Computed values

With one-shot HSE06 on r2SCAN+rVV10 orbitals and geometries, we obtain for a free-standing (001) slab of monoclinic (P21/c) ZrO$_{2}$ with 6 cation layers (2×1 cell, bare, doped with 1 Al for Zr and 1 F for O per 54 Å² cell, dopants in the middle layers) (remark: not checked against measurements) a solution energy per Al, taking up corundum and HF and giving off monoclinic ZrO$_{2}$ and H$_{2}$O of 0.313 eV per Al.